Calculated properties

DFT-HSE06 run on NiCdF6 [R-3], point defect Zn(Cd), 1/4 substitution finished: theoretical largest energy gap near the Fermi level = 3.303 eV, theoretical energy of the lowest unoccupied state relative to the highest occupied state = 3.303 eV